First-principles data

[r²SCAN+rVV10] amorphous SiO2 slab bearing 4.1 OH per square nanometer of surface, band of the O-H stretch of hydrogen-bonded OH bonded to Si (the 3rd highest in wavenumber of 3 such; one mode per cell) at the reacting site before the step O-H* + HfCl4 → O-HfCl3* + HCl, supercell cross-section 1.5 nm² (remark: one small patch, and a learned potential made the glass): average length of the stretching bonds = 0.973 Å, Cartesian interatomic force constant along the bond = 42.7 eV/Å², H···O hydrogen bond distance = 1.70 Å
[r²SCAN+rVV10] clean Si(001)-2×1, band of the P-H stretch of PH2 bonded to Ge (one mode per cell) at the reacting site after the step PH3(g) → PH2* + H* (at the two atoms of one dimer (bare Ge and bare Ge)), 2.4 nm² cell (remark: the product may have lower forms): average length of the stretching bonds = 1.425 Å, Cartesian interatomic force constant along the bond = 19.4 eV/Å²
[r²SCAN+rVV10] clean β-Si3N4(0001) surface, band of the symmetric Si-N stretch of N bonded to Hf and two Si (mixed with the skeletal bend at Si bonded to Cl, Hf and three N; one mode per cell) at the reacting site after the step HfCl4 → HfCl3* + Cl*, supercell cross-section 1.5 nm² (remark: the product may have lower forms): average length of the stretching bonds = 1.726 Å, Cartesian interatomic force constant along the bond = 16.5 eV/Å²